Simulation summary

| Compound | Space group | Method | Theoretical band gap [eV] |
|---|---|---|---|
| La2ScGe2 | Immm | r²SCAN | 0.00 |